Relaxed structures from a DFT study of the recoil ejection of H from the surface of hydroxylated anatase TiO2(001), with 4.7 terminal OH per nm²

They can include metastable forms, forms that only their symmetry keeps from distorting, and reference structures, such as a clean host or a free molecule. Many lattices were held, and may come from another functional. Learned potentials proposed many of the starting structures, and made any amorphous part.

A slab (12 H, 78 O and 36 Ti atoms), relaxed in r2SCAN with the first 63 atoms held:
126
Lattice="11.3252 0 0 0 11.3252 0 0 0 25.8" pbc="T T F"
H 8.209 0.358 2
H 1.219 0.565 2.51
H 5.074 3.08 2.616
O 7.602 0.597 2.709
H 11.316 2.146 2.725
O 0.296 0.587 2.818
O 3.492 0.589 2.821
H 3.692 1.567 2.768
H 7.426 2.144 2.76
O 11.254 3.138 2.787
O 4.137 3.077 2.883
O 7.269 3.125 2.881
O 0.017 5.879 3.621
O 3.733 5.895 3.627
O 7.56 5.909 3.598
O 11.28 9.149 3.622
O 3.805 9.166 3.598
O 7.571 9.197 3.658
Ti 11.31 4.165 4.205
Ti 3.755 10.856 4.22
Ti 7.536 10.867 4.233
Ti 3.772 4.221 4.28
Ti 7.527 4.213 4.252
Ti 11.322 10.812 4.269
Ti -0.001 7.499 4.414
Ti 3.772 7.538 4.405
Ti 7.549 7.511 4.417
O 5.666 11.151 4.643
O 1.909 3.917 4.657
O 9.411 4.004 4.693
O 9.453 11.131 4.65
O 5.644 4.198 4.778
O 5.663 7.532 4.775
O 9.434 7.519 4.785
O 1.884 7.566 4.781
O 1.871 10.9 4.752
O 3.765 3.738 6.233
O 7.541 3.722 6.218
O 11.323 3.737 6.187
O 7.551 11.246 6.197
O 11.315 11.25 6.237
O 3.781 11.277 6.204
O 3.774 7.502 6.328
O 7.546 7.479 6.333
O 11.324 7.494 6.337
Ti 1.874 3.714 6.639
Ti 9.431 3.734 6.633
Ti 5.655 11.305 6.639
Ti 9.438 11.298 6.65
Ti 5.659 3.75 6.663
Ti 1.887 7.501 6.727
Ti 5.658 7.518 6.728
Ti 9.437 7.509 6.728
Ti 1.89 11.271 6.658
O 1.876 1.839 7.058
O 5.665 1.846 7.06
O 9.434 1.844 7.06
O 1.883 5.615 7.093
O 5.657 5.631 7.125
O 9.435 5.617 7.103
O 1.894 9.389 7.119
O 5.66 9.404 7.093
O 9.427 9.398 7.096
O 5.653 11.287 8.622
O 1.863 3.723 8.696
O 5.666 3.72 8.712
O 9.444 3.725 8.702
O 1.883 7.514 8.683
O 5.66 7.516 8.719
O 9.434 7.507 8.701
O 1.872 11.294 8.674
O 9.456 11.294 8.656
Ti 9.432 9.413 9.049
Ti 5.656 1.825 9.106
Ti 1.887 1.861 9.127
Ti 9.437 1.861 9.117
Ti 1.877 5.621 9.115
Ti 5.666 5.59 9.148
Ti 9.429 5.606 9.146
Ti 1.888 9.416 9.06
Ti 5.659 9.41 9.052
O 7.557 1.802 9.532
O 3.771 9.413 9.465
O 7.548 9.405 9.451
O 11.324 9.366 9.459
O 3.763 1.823 9.562
O 11.32 1.801 9.577
O 3.775 5.63 9.556
O 7.541 5.632 9.603
O 11.323 5.615 9.568
O 5.674 1.435 11.018
O 1.895 6.059 11.023
O 1.883 9.438 11.027
O 9.435 9.419 11.009
O 5.663 9.497 11.011
O 1.882 1.734 11.137
O 9.419 1.71 11.126
O 9.452 5.868 11.103
O 5.631 5.75 11.158
Ti 3.775 9.44 11.401
Ti 7.548 9.402 11.391
Ti 11.321 9.398 11.388
Ti 7.548 1.388 11.515
Ti 0.009 6.089 11.549
Ti 3.769 6.098 11.518
Ti 0.007 1.442 11.555
Ti 3.792 1.425 11.562
Ti 7.555 6.048 11.604
O 11.298 11.096 12.139
O 3.833 7.783 12.163
O 7.505 7.772 12.181
O 11.31 7.792 12.211
O 3.734 11.066 12.226
O 7.611 11.053 12.192
O 4.081 2.515 12.939
O 7.207 2.508 12.945
O 0.26 4.994 12.921
O 3.395 4.966 12.936
H 3.852 3.494 13.014
O 7.649 5.036 13.042
O 11.253 2.482 13.098
H 0.096 4.011 13.057
H 7.563 4.041 13.093
H 6.268 2.5 13.225
H 2.454 4.968 13.2
H 10.715 2.2 13.85
